DFT results

At the PET-MAD-S 1.6 (machine-learned potential) level, LiCa2AgBr6 (R3) (remark: without LO-TO splitting) shows a highest zone-center phonon of 231 cm⁻¹.
At the PBEsol level, SrPbF6 (R-3m) (remark: without LO-TO splitting) shows a highest zone-center phonon of 533 cm⁻¹.
According to PET-OMat-S (machine-learned potential), Ga5N2PAs2 (R3m) (remark: without LO-TO splitting) has a highest zone-center phonon of 574 cm⁻¹.
According to vdW-DF, YFI2 (P63/mmc) (-3% biaxial strain in the (11-20) plane) (remark: without LO-TO splitting) has a highest zone-center phonon of 298 cm⁻¹.